First-principles data

We ran r²SCAN+rVV10 on Zr₂TaTe₆ (C2/m) and found that its N(E_F) with SOC is 0.41 per eV per atom. We ran r²SCAN on Li₈Hg₂In (R3̄m) and found that its N(E_F) with SOC is 0.33 per eV per atom. When VPd15Sn4 (P4/mmm) is calculated with r²SCAN, the N(E_F) with SOC is 0.22 per eV per atom. We ran r²SCAN+rVV10 on Ba₂Te₃ (I4₁/amd) and found that its N(E_F) with SOC is 0.63 per eV per atom. We ran r²SCAN on CaTi2Ir2 (I4/mmm) and found that its N(E_F) with SOC is 0.66 per eV per atom and its E_coh with spin-orbit coupling is 5.62 eV per atom. We ran r²SCAN on CaPt₃Ge₂ (P6/mmm) and found that its N(E_F) with SOC is 0.60 per eV per atom. We ran r²SCAN on Mn₄AuZnN₂ (Amm2) and found that its N(E_F) with SOC is 0.24 per eV per atom. When Th₂PuSe₃ (P3̄m1) is calculated with r²SCAN+rVV10, the N(E_F) with SOC is 0.83 per eV per atom. When Sc2HfZrAs4 (P2/m) is calculated with r²SCAN, the N(E_F) with SOC is 0.42 per eV per atom. When Hf₂AlN (R3̄m) is calculated with r²SCAN, the N(E_F) with SOC is 0.33 per eV per atom and the E_coh with spin-orbit coupling is 6.21 eV per atom. We ran r²SCAN+rVV10 on La4PtPSe2 (P2/m) and found that its N(E_F) with SOC is 0.64 per eV per atom. When Y2CoIr3Ge4 (P-4m2) is calculated with r²SCAN, the N(E_F) with SOC is 0.54 per eV per atom.